1. HfO2/SiO2 on Si(001), Si atom (bonded to 1 P at 2.27 Å and 3 Si at 2.32 to 2.35 Å; bonded to the added P; 2.0 Å into the Si from the Si/SiO2 interface at the channel's upper face) at a Si dangling bond (backed by two Si and one O) with P in place of the Si (charge 0; 0.5 Å into the Si from the Si/SiO2 interface at the channel's upper face) in a stack: PBEsol ΔSCF on HSE06 geometries (remark: atoms' shifts narrowly missed their lab check; one small model of the interface; the frozen core made Si's shifts 12% too large in test molecules) XPS binding-energy shift of Si 2p from the same atom's defect-free value 0.29 eV, Si 2p chemical shift due to initial-state effects, relative to the same atom in the defect-free system 0.33 eV, Si 2p ΔBE, final-state part (with defect minus without, same atom) -0.04 eV
2. second intermediate in the aqueous cleavage of the Si-N bond of Si(NH2)2F-NHSiH3 (a cluster model of silicon nitride) by acid hydrolysis with H3O⁺, no further explicit waters, etchant at 1 mol/L, associative path; at this point: adduct: B3LYP-D4/C-PCM d(Si–N) for the bond to the leaving group 1.955 angstrom, internuclear separation R(Si–O) of the new bond 1.656 angstrom, entering group–reaction centre–leaving group bond angle 87 degrees
3. β-Si₃N₄ in No. 176, substitutional germanium on the nitrogen site, N site with 3 Si ligands, mean bond length 1.74 Å, net spin moment 0 μB when the charge is +3 and 1 μB when it is +2, metastable geometry at charge +2: r²SCAN (remark: it has rearranged away from the named sites; one charge is never the lowest (negative U); such barriers missed their lab check, and real ones can be far lower) classical barrier for hole capture at charge state +2 (configuration-coordinate diagram) 0.10 eV, Marcus barrier for hole capture in charge state +2 0.10 eV
4. Ga dangling bond with two As and one O back-bond near the Al₂O₃/Ga-terminated GaAs(001) interface, in GaAs, 0.5 Å from the lower cation-terminated GaAs(001)/Al₂O₃ interface (no. 2): HSE06 (remark: one site in one model; this method missed its lab check) isotropic HFCC (69Ga) of the atom with the largest spin population, charge state 0 2638.7 MHz